{"compound": "CrFeNi6", "space_group": "P4/mmm, No. 123", "method": "PET-OMat-S (machine-learned potential)", "stiffness matrix element C44 [GPa]": 131.1, "polycrystalline Poisson's ratio ν (Hill average)": 0.259, "polycrystalline longitudinal elastic wave velocity vl [km/s]": 5.810, "speed of sound (shear waves, polycrystal) [km/s]": 3.313, "Debye temperature from elastic wave velocities [K]": 492.0}
{"compound": "Ca3Po4Sr", "space_group": "Pm-3m, No. 221", "method": "r2SCAN", "mean atomic volume [Å3/atom]": 36.4}